Computed values

| crystal | case | theory | remark | result |
|---|---|---|---|---|
| hydroxyl-covered monoclinic HfO₂(1̄11) with OH densities of 2.3 nm⁻² (terminal) and 2.3 nm⁻² (bridging) | F atom (bonded to Hf of the surface; accepting an H bond from O; one of 2 alike) of reacted F2 (split into 2 × F (on Hf)), surface coverage 0.76 nm⁻² | HSE06 ΔSCF on r2SCAN+rVV10 geometries | its lab check passed, but had no case like this; other products may be lower | F 1s XPS peak position on a binding-energy scale zeroed at the adsorbate-free surface's vacuum level and calibrated with one measured line 689.11 eV |
| bare Ge(100), with buckled dimers (p(2×2)) | F atom (bonded to Ge of the surface; F-surface Ge 1.76 Å) of reacted XeF2 (split into Xe (with no bond to the surface) and 2 × F (on Ge)), coverage 0.78 per nm² | PBEsol ΔSCF on r2SCAN+rVV10 geometries | its lab check passed, but had no case like this; other products may be lower | F 1s XPS peak position on a binding-energy scale zeroed at the adsorbate-free surface's vacuum level and calibrated with one measured line 688.89 eV |
| pristine NiAl (110) facet | F atom (bonded to Ta, and to Al of the surface; one of 2 alike) of intact adsorbed TaF5, surface coverage 1.08 nm⁻² | PBEsol ΔSCF on r2SCAN+rVV10 geometries | its lab check passed, but had no case like this | F 1s binding energy (referenced to the Fermi level, calibrated to one measured line) 685.08 eV |
| α-quartz SiO₂(0001) with a geminal silanol surface concentration of 9.7 × 10¹⁴ cm⁻² | F atom (bonded to Si of the surface) of reacted F2 (split into FHO (with OH from the slab, with no bond to the surface) and F (on Si)), surface coverage 0.70 nm⁻² | HSE06 ΔSCF on r2SCAN+rVV10 geometries | its lab check passed, but had no case like this; other products may be lower | F 1s XPS peak position on a binding-energy scale zeroed at the adsorbate-free surface's vacuum level and calibrated with one measured line 692.57 eV |
| OH/H-terminated Si(100)-(2×1) (one of each per dimer, all OH on the same side of the dimer row) | F atom (in C2HF3O2; bonded to C; one of 3 alike) of reacted CF3COOH (inserted into a surface Si-Si bond), surface coverage 0.85 nm⁻² | HSE06 ΔSCF on r2SCAN+rVV10 geometries | other products may be lower | F 1s XPS peak position on a binding-energy scale zeroed at the adsorbate-free surface's vacuum level and calibrated with one measured line 692.60 eV |
| hydroxylated α-Al₂O₃(0001) slab carrying 15.3 bridging OH groups per square nanometer of surface | F atom (in F4P; bonded to P; F-P 1.55 Å; one of 2 alike) of reacted PF5 (split into F4HOP (with OH from the slab, with no bond to the surface) and F (on Al)), surface coverage 0.73 nm⁻² | r2SCAN ΔSCF on r2SCAN+rVV10 geometries | its lab check passed, but had no case like this; other products may be lower | F 1s XPS peak position on a binding-energy scale zeroed at the adsorbate-free surface's vacuum level and calibrated with one measured line 692.69 eV |
| pristine RuAl (110) facet | F atom (bonded to Al and Ru of the surface) of reacted HF (split into F (on Al and Ru) and H (on Ru)), surface coverage 1.00 nm⁻² | RPBE ΔSCF on r2SCAN+rVV10 geometries | its lab check passed, but had no case like this; other products may be lower | F 1s binding energy (referenced to the Fermi level, calibrated to one measured line) 684.19 eV |
| clean NiSi(010) surface (indexed in Pnma with b as the shortest axis) | F atom (bonded to C) of intact adsorbed CF, surface coverage 0.89 nm⁻² | RPBE ΔSCF on r2SCAN+rVV10 geometries | its lab check passed, but had no case like this; the thin slab distorts; the surface is metastable, as it has a lower form; a bond of the surface opens | F 1s binding energy (referenced to the Fermi level, calibrated to one measured line) 685.05 eV |
| ZnO(0001) (wurtzite, hydroxylated, 5.6 bridging OH/nm²) | F atom (in F5W; bonded to W, and to Zn of the surface) of the adsorbed product of the step O-H* + WF6 → O-WF5* + HF, surface coverage 0.92 nm⁻² | r2SCAN ΔSCF on r2SCAN+rVV10 geometries | its lab check passed, but had no case like this; the slab has an unscreened polarization field; the slab's own field lowers the top's lines by roughly 0.2 eV against the substrate's; the product may have lower forms | F 1s XPS peak position on a binding-energy scale zeroed at the adsorbate-free surface's vacuum level and calibrated with one measured line 687.66 eV |
| bare Ru(0001) | F atom (bonded to C; F-C 1.38 Å; one of 2 alike) of intact adsorbed hexafluorobutadiene, coverage 0.99 per nm² | PBEsol ΔSCF on r2SCAN+rVV10 geometries | its lab check passed, but had no case like this | F 1s binding energy (referenced to the Fermi level, calibrated to one measured line) 685.07 eV |
| β-Si₃N₄(0001) (6.0 NH₂/nm², 6.0 NH/nm²) | F atom (no bond to the surface; accepting 4 H bonds from N) of reacted XeF2 (split into Xe (with no bond to the surface), F (with no bond to the surface) and F (on Si)), surface coverage 0.67 nm⁻² | HSE06 ΔSCF on r2SCAN+rVV10 geometries | its lab check passed, but had no case like this; other products may be lower | F 1s XPS peak position on a binding-energy scale zeroed at the adsorbate-free surface's vacuum level and calibrated with one measured line 685.20 eV |
| CoSi₂(111) without adsorbates, its outer trilayer consisting of one Co plane between two Si planes | F atom (bonded to C; one of 3 alike) of intact adsorbed CF3COOH, surface coverage 0.91 nm⁻² | PBEsol ΔSCF on r2SCAN+rVV10 geometries | its lab check passed, but had no case like this; at best metastable, as a reacted form is lower | F 1s binding energy (referenced to the Fermi level, calibrated to one measured line) 687.82 eV |